PbPt5P (No. 123), (110)-plane biaxial strain: -2.4% | SG4 | density of states within about 0.2 eV of the Fermi level 0.438 states/eV per atom | energy relative to the unstrained cell 23.79 meV/atom | mean in-plane stress, positive in tension -9.467 GPa